Simulation summary

C15 PuPt2 by DFT (LDA) → electronic DOS in a window of about ±0.4 eV centered on the Fermi energy 2.241 states/eV per atom, spin polarization near the Fermi level 80.16 %, maximum local spin moment 4.924 μ_B
TaVMn2Ir2Al2 in P-4m2, neutral V-on-Mn antisite, 32-atom cell by DFT-r2SCAN → electronic DOS in a window of about ±0.4 eV centered on the Fermi energy 0.201 states/eV per atom, spin polarization near the Fermi level -53.45 %, total spin moment m_s of the cell 2.128 μ_B, maximum local spin moment 1.850 μ_B
rhombohedral TiNb3C2N2 in R3m, neutral N vacancy (next to 3 Nb and 3 Ti), simulation box of 32 atoms by HSE12 → electronic DOS in a window of about ±0.4 eV centered on the Fermi energy 0.242 states/eV per atom
monoclinic ZrTi6Sn4 intermetallic in C2/m by AM05 → electronic DOS in a window of about ±0.4 eV centered on the Fermi energy 1.068 states/eV per atom